First-principles data

## In3U [Pm-3m], no spin
r²SCAN results
shear modulus: 46 GPa
Young's modulus: 116 GPa